{"formula": "monoclinic Ni₃PtCo₂Mn₂", "sg": "No. 12", "xc": "PET-OMat-S (machine-learned potential)", "remark": "not the ground state", "enthalpy of formation [eV atom⁻¹]": -0.08}
{"formula": "tetragonal Al₅Cu₃NiIr", "sg": "No. 99", "xc": "DFT-HSE06", "enthalpy of formation [eV atom⁻¹]": -0.51}
{"formula": "Ti4C3O", "sg": "Cmmm", "xc": "DFT-PBEsol", "enthalpy of formation [eV atom⁻¹]": -1.43}
{"formula": "trigonal CeCs₂Cl₆", "sg": "No. 164", "xc": "PBEsol+D3(BJ)", "enthalpy of formation [eV atom⁻¹]": -2.21, "expt.": "CeCs2Cl6 (phase not stated): formation enthalpy = -1974.1 kJ/mol (298 K)"}
{"formula": "hexagonal AlPO₄", "sg": "No. 180", "xc": "WC", "remark": "doubtful: it includes the strain energy of another functional's geometry", "enthalpy of formation [eV atom⁻¹]": -2.61, "expt.": "AlPO4 (phase not stated): formation enthalpy = -1733.8 kJ/mol (single crystal, 298 K)"}
{"formula": "Mg2Sc2S3Te2", "sg": "P-3m1", "xc": "BEEF-vdW", "enthalpy of formation [eV atom⁻¹]": -1.26}
{"formula": "tetragonal Mo₂Ti₄NbTa", "sg": "No. 115", "xc": "DFT-PBEsol", "enthalpy of formation [eV atom⁻¹]": -0.03}
{"formula": "orthorhombic TaV₂Ge₆", "sg": "No. 21", "xc": "MS0", "remark": "doubtful: it includes the strain energy of another functional's geometry", "enthalpy of formation [eV atom⁻¹]": -0.24}
{"formula": "rhombohedral Cd₅S₂Te₃", "sg": "No. 166", "xc": "DFT-r2SCAN", "enthalpy of formation [eV atom⁻¹]": -0.47}
{"formula": "rhombohedral CrMg₃O₆", "sg": "No. 146", "xc": "optB88-vdW", "enthalpy of formation [eV atom⁻¹]": -2.56}
{"formula": "orthorhombic Hg₃BeTeS₃", "sg": "No. 38", "xc": "DFT-r2SCAN", "enthalpy of formation [eV atom⁻¹]": -0.33}
{"formula": "triclinic Zn₂Au₃Cu₃Ba₈", "sg": "No. 1", "xc": "PET-OMat-S (machine-learned potential)", "enthalpy of formation [eV atom⁻¹]": -0.33}
{"formula": "rhombohedral ZrTaSr₂O₆", "sg": "No. 148", "xc": "MACE-MPA-0 (machine-learned potential)", "enthalpy of formation [eV atom⁻¹]": -3.20}
{"formula": "MnWP2", "sg": "P63/mmc", "xc": "DFT-r2SCAN", "remark": "doubtful", "enthalpy of formation [eV atom⁻¹]": -0.52}
{"formula": "rhombohedral AlZr₂B", "sg": "No. 166", "xc": "DFT-r2SCAN", "enthalpy of formation [eV atom⁻¹]": -0.42}
{"formula": "monoclinic Ni₄Au₃", "sg": "No. 12", "case": "spins ferromagnetic", "xc": "AM05", "remark": "doubtful: it includes the strain energy of another functional's geometry", "enthalpy of formation [eV atom⁻¹]": 0.15}